First-principles data

Crystal; Space group; Theory; Remark; Result
Ge1 Nb2 Ni3; P6_3/mmc, No. 194; r2SCAN; metallic, and in good metals electrons carry most of the heat; "bulk-to-shear modulus ratio 1.96; v_l 6.31 km/s; v_t 3.48 km/s; mean sound velocity v_m 3.87 km/s; T_D 487 K; minimum lattice thermal conductivity 1.3 W m⁻¹ K⁻¹"
Au2 Ca1 Ga1 Zn1; I-4m2, No. 119; r2SCAN; -; "number of 4p electrons per gallium atom in filled states 2.8; occupied Ga 4p band center relative to the Fermi level -3.46 eV"
Ni2CuSn; Fm-3m; r2SCAN; -; "number of 3d electrons per nickel atom in filled states 9.0; occupied Ni 3d band center relative to the Fermi level -1.85 eV; number of 3d electrons per copper atom in filled states 9.8; occupied Cu 3d band center relative to the Fermi level -3.05 eV; number of 5s electrons per tin atom in filled states 1.4; occupied Sn 5s band center relative to the Fermi level -8.78 eV"
Cl7 Pu3 Te1; P3m1, No. 156; r2SCAN+rVV10; -; "average Bader charge of Pu 1.93 e; average Bader charge of Te -0.95 e; average Bader charge of Cl -0.69 e"
ordered Mg0.5Cd0.5In2S4; R3m, No. 160; r2SCAN shifted to the HSE06 gap; -; "zero-frequency electronic refractive index 2.48; optical dielectric constant 6.17; RI at 589 nm 2.69; long-wavelength birefringence 0.018; birefringence Δn at 589 nm 0.020; absorption threshold for vertical transitions at α = 1 μm⁻¹ 1.97 eV"
In1 Ru1 Sc4; C2/c, No. 15; r2SCAN; -; bulk modulus B 55.2 GPa
AgMoSbO6; P-31c; r2SCAN shifted to the HSE06 gap; -; "index of refraction at 589 nm for light polarized perpendicular to the c-axis 3.00; index of refraction along c at a wavelength of 589 nm 2.86"
Br1 F2 Ir1; C2/m, No. 12; r2SCAN+rVV10; -; "density of states effective mass of holes 6.3 m0; effective density of states at the valence band edge at 300 K 4e+20 per cm³; splitting of the top two valence bands 0.34 eV"